[PET-OMAD-S (machine-learned potential)] ordered In0.5Ga0.5Al2BiSb2 in Cm: shear modulus (Hill average) = 24.04 GPa, Young's modulus (Hill average) = 61.29 GPa, Poisson's ratio (Hill average) = 0.275, longitudinal speed of sound in a polycrystal = 3.793 km/s, transverse speed of sound in a polycrystal = 2.114 km/s, elastic Debye temperature = 223.5 K
[MACE-MPA-0 (machine-learned potential)] ordered PtGe0.5Si0.5 in Pmc2_1: shear modulus (Hill average) = 52.48 GPa, Young's modulus (Hill average) = 142.5 GPa, Poisson's ratio (Hill average) = 0.357, longitudinal speed of sound in a polycrystal = 4.303 km/s, transverse speed of sound in a polycrystal = 2.028 km/s, elastic Debye temperature = 269.8 K
[PET-OMat-S (machine-learned potential)] ordered KZn0.5Cd0.5As in P-4m2: shear modulus (Hill average) = 13.17 GPa, Young's modulus (Hill average) = 33.41 GPa, elastic constant C11 = 50.82 GPa, elastic constant C12 = 15.50 GPa, elastic constant C13 = 13.80 GPa, elastic constant C33 = 33.12 GPa
[SevenNet-0 (machine-learned potential)] FeCo3Ni3 in R3m: shear modulus (Hill average) = 61.90 GPa, Young's modulus (Hill average) = 142.5 GPa, elastic constant C11 = 145.2 GPa, elastic constant C12 = -9.57 GPa, elastic constant C13 = 23.91 GPa, elastic constant C33 = 301.7 GPa